Calculated properties

- Zr3C2N (Immm): PET-OMAD-S (machine-learned potential) K0 223 GPa